{"compound": "P4Te3", "space_group": "R-3m", "method": "DFT-LDA", "density of states N(E) averaged over approximately EF ± 0.2 eV [states/eV per atom]": 0.154}